Calculated properties

formula; case; method; shortest Ni-Rh distance [Å]; Bader charge of the Ni solute [e]; expansion normal to the boundary, relative to the clean one [Å]
Ni at the Σ11 (113)[1-10] symmetric tilt grain boundary in fcc Rh; substituting for Rh, 1.19 solute atoms per nm²; r2SCAN; 2.49; 0.26; -0.02